Simulation summary

## Nb2IrCo5 (Amm2)
DFT (LDA) results
electronic density of states near the Fermi level (within about 0.2 eV): 0.909 states/eV per atom

## RhCu2In (I-4m2, tetragonal), in the RhZn2In lattice
DFT (LDA) results
electronic density of states near the Fermi level (within about 0.2 eV): 0.485 states/eV per atom
mean magnitude of the group velocity on the Fermi surface: 5.740 10⁵ m/s

## CoPt5 (P-62m, hexagonal)
DFT-PBEsol results
electronic density of states near the Fermi level (within about 0.2 eV): 1.418 states/eV per atom
DOS spin polarization near EF: -39.21 %
G_VRH: 73.68 GPa
E_VRH: 202.6 GPa
elastic constant C11: 403.1 GPa
elastic constant C12: 200.0 GPa

## MgIr2Sn2 (P-3m1, trigonal), under biaxial strain of +1.5% in the (11-20) plane
DFT-PBEsol results
electronic density of states near the Fermi level (within about 0.2 eV): 0.400 states/eV per atom
energy relative to the unstrained structure: 5.921 meV per atom
half-trace of the in-plane stress tensor (compression negative): 3.340 GPa

## MgRuSn (Pmmm, orthorhombic), in the MgRuGa lattice
DFT (LDA) results
electronic density of states near the Fermi level (within about 0.2 eV): 0.380 states/eV per atom
mean magnitude of the group velocity on the Fermi surface: 7.681 10⁵ m/s

## CdO (Fm-3m), +1.2% biaxial strain in the (001) plane
BLYP results
electronic density of states near the Fermi level (within about 0.2 eV): 0.264 states/eV per atom
mean magnitude of the group velocity on the Fermi surface: 2.066 10⁵ m/s
energy relative to the unstrained structure: 2.120 meV per atom
half-trace of the in-plane stress tensor (compression negative): 1.936 GPa

## Nb3S2 (I4/mmm, tetragonal)
HSE06+D3(BJ) results
remark: doubtful: this method may have relaxed the cell to another structure than the given one
electronic density of states near the Fermi level (within about 0.2 eV): 0.342 states/eV per atom

## TaRu2Cu (Fm-3m), on the lattice of TaRu2Al
DFT (LDA) results
electronic density of states near the Fermi level (within about 0.2 eV): 1.248 states/eV per atom
mean magnitude of the group velocity on the Fermi surface: 3.035 10⁵ m/s

## Ti2WAl (Fm-3m, cubic)
hybrid DFT (HSE06) results
electronic density of states near the Fermi level (within about 0.2 eV): 0.531 states/eV per atom
mean magnitude of the group velocity on the Fermi surface: 3.887 10⁵ m/s

## Ti2N2S (P-3m1, trigonal)
DFT-PBEsol results
electronic density of states near the Fermi level (within about 0.2 eV): 0.059 states/eV per atom
G_VRH: 85.61 GPa
E_VRH: 222.0 GPa
elastic constant C11: 295.3 GPa
elastic constant C12: 154.8 GPa
elastic constant C13: 112.6 GPa

## NiIn2 (Fm-3m, cubic), +2% biaxial strain in (001), no Poisson relaxation
vdW-DF3-opt1 results
electronic density of states near the Fermi level (within about 0.2 eV): 0.453 states/eV per atom
mean magnitude of the group velocity on the Fermi surface: 9.495 10⁵ m/s
energy relative to the unstrained structure: 9.483 meV per atom
half-trace of the in-plane stress tensor (compression negative): 3.764 GPa

## BaMoBiO6 (P312)
DFT-PBEsol results
electronic density of states near the Fermi level (within about 0.2 eV): 0.322 states/eV per atom
G_VRH: 23.90 GPa
E_VRH: 64.71 GPa
elastic constant C11: 156.2 GPa
elastic constant C12: 110.2 GPa
elastic constant C13: 39.88 GPa

## PtNiCuAl3 (P4mm, tetragonal)
DFT (LDA) results
electronic density of states near the Fermi level (within about 0.2 eV): 0.293 states/eV per atom

## NbPt3 (P4/mmm, tetragonal), in the MoPt3 lattice
DFT (r2SCAN) results
electronic density of states near the Fermi level (within about 0.2 eV): 0.726 states/eV per atom
mean magnitude of the group velocity on the Fermi surface: 5.994 10⁵ m/s
free-carrier plasma energy averaged over all directions: 7.391 eV
intraband plasma frequency ωp (E ∥ ab): 8.326 eV
unscreened plasma frequency along c: 5.025 eV
ρ × λ (directional average): 6.230 10⁻¹⁶ Ω m²

## Cu2HgPbS4 (I-42m, tetragonal), 4 GPa
DFT (LDA) results
electronic density of states near the Fermi level (within about 0.2 eV): 0.226 states/eV per atom

## ScPtZn (I4mm, tetragonal)
hybrid DFT (HSE06) results
electronic density of states near the Fermi level (within about 0.2 eV): 0.244 states/eV per atom
mean magnitude of the group velocity on the Fermi surface: 6.806 10⁵ m/s

## LaRu2Al2 (I4/mmm, tetragonal)
DFT (r2SCAN) results
electronic density of states near the Fermi level (within about 0.2 eV): 0.513 states/eV per atom
free-carrier plasma energy averaged over all directions: 3.803 eV
intraband plasma frequency ωp (E ∥ ab): 3.172 eV
unscreened plasma frequency along c: 4.824 eV
ρ × λ (directional average): 15.76 10⁻¹⁶ Ω m²
in-plane ρ0 × λ (⊥ c): 22.27 10⁻¹⁶ Ω m²

## PdPt3Ag (C2/c)
DFT (r2SCAN) results
electronic density of states near the Fermi level (within about 0.2 eV): 1.383 states/eV per atom

## VW3 (Fm-3m)
WC results
electronic density of states near the Fermi level (within about 0.2 eV): 0.420 states/eV per atom
mean magnitude of the group velocity on the Fermi surface: 7.050 10⁵ m/s

## Ni2Cu3 (R-3m)
DFT-PBEsol results
electronic density of states near the Fermi level (within about 0.2 eV): 0.670 states/eV per atom
DOS spin polarization near EF: -12.92 %
maximum atom-resolved spin moment: 0.165 μ_B

## Al4NAs3 (Amm2, orthorhombic), +1.5% biaxial strain in (001), no Poisson relaxation
DFT (r2SCAN) results
remark: doubtful: the average over energy may be far from the value at the Fermi level itself, and can even change the other way
electronic density of states near the Fermi level (within about 0.2 eV): 0.078 states/eV per atom

## In2GaAs2Sb (P-3m1, trigonal), strained +3.38% in shear between [0001] and [1-100]
hybrid DFT (HSE06) results
electronic density of states near the Fermi level (within about 0.2 eV): 0.435 states/eV per atom

## Ti4SiN3 (R-3m)
DFT-PBEsol results
electronic density of states near the Fermi level (within about 0.2 eV): 0.549 states/eV per atom

## LiAuSn (P6_3/mmc, hexagonal)
DFT (LDA) results
electronic density of states near the Fermi level (within about 0.2 eV): 0.229 states/eV per atom

## B2 CoAl
AM05 results
electronic density of states near the Fermi level (within about 0.2 eV): 0.490 states/eV per atom
mean magnitude of the group velocity on the Fermi surface: 3.124 10⁵ m/s

## Ta5Cu (P4/mmm)
DFT (LDA) results
electronic density of states near the Fermi level (within about 0.2 eV): 0.969 states/eV per atom

## NbPt2Zn3 (P4/mmm)
hybrid DFT (HSE06) results
electronic density of states near the Fermi level (within about 0.2 eV): 0.215 states/eV per atom

## Ti2Pt2NiCuAl2 (P-4m2, tetragonal)
DFT (LDA) results
electronic density of states near the Fermi level (within about 0.2 eV): 0.658 states/eV per atom

## CuSc2ZrO (P4/mmm, tetragonal)
DFT (LDA) results
electronic density of states near the Fermi level (within about 0.2 eV): 0.605 states/eV per atom
G_VRH: 79.08 GPa
E_VRH: 199.2 GPa
elastic constant C11: 263.3 GPa
elastic constant C12: 68.48 GPa
elastic constant C13: 67.14 GPa

## NiSnO2 (P6_3/mmc, hexagonal)
DFT (r2SCAN) results
remark: not the ground state
electronic density of states near the Fermi level (within about 0.2 eV): 0.468 states/eV per atom
DOS spin polarization near EF: 56.49 %

## Sc3Ag2Zn (P4/mmm, tetragonal), in the Sc3Cu2Zn lattice
DFT (r2SCAN) results
electronic density of states near the Fermi level (within about 0.2 eV): 0.684 states/eV per atom

## W2TiSi2C5 (R3m, rhombohedral), uniaxially strained by +3% along [0001], zero transverse strain
r²SCAN+rVV10 results
electronic density of states near the Fermi level (within about 0.2 eV): 0.333 states/eV per atom
energy relative to the unstrained structure: 13.37 meV per atom
σ_uniaxial (tensile > 0): 11.84 GPa